First-principles data

At the rev-vdW-DF2//r2SCAN+rVV10 level, HNMe2 adsorbed on bare Si0.5Ge0.5(100), with buckled dimers (p(2×2)) (molecularly adsorbed at 0.82 per nm²) (remark: the same calculation in r2SCAN+rVV10 missed its lab check; one random arrangement of the alloy) shows an adsorption energy, defined as E(adsorbate/surface) − E(surface) − E(free adsorbate) of -1.72 eV. At the r2SCAN+rVV10 level, ZnEt2 adsorbed on hydroxylated wurtzite ZnO(0001), with 5.6 bridging OH per nm² (molecularly adsorbed at 0.92 per nm²) (remark: not checked against measurements; the slab has an unscreened polarization field; at best metastable, as a reacted form is lower in r2SCAN+rVV10; a bond of the surface opens) shows an adsorption energy, defined as E(adsorbate/surface) − E(surface) − E(free adsorbate) of -1.59 eV.